Calculated properties

elementary step H2* → 2H* on Ru(0001) in the presence of 9.8 CO* per nm², 1.02 nm² cell; harmonic transition-state theory on RPBE//rev-vdW-DF2; log10 of the rate constant of the forward reaction in s⁻¹ at 200 °C 13.0; log10 of the rate constant of the forward reaction in s⁻¹ at 300 °C 13.1; log10 of the rate constant of the forward reaction in s⁻¹ at 400 °C 13.1; log10 k_b (s⁻¹ per site, unit coverages) at 300 °C 8.0; log10 γ (reaction probability per gas-phase collision with the surface, no blocking by the layer, 300 °C) -2.5
the reaction HCHO* → CH2* + O* on Mo(111); harmonic transition-state theory on optB88-vdW//rev-vdW-DF2 (remark: the same calculation in rev-vdW-DF2 missed its lab check on barriers); log10 of the rate constant of the forward reaction in s⁻¹ at 200 °C 7.8; log10 of the rate constant of the forward reaction in s⁻¹ at 300 °C 8.7; log10 of the rate constant of the forward reaction in s⁻¹ at 400 °C 9.4; log10 k_b (s⁻¹ per site, unit coverages) at 300 °C -0.6; log10 of the reactive uptake coefficient per gas-surface collision at T = 300 °C 0.0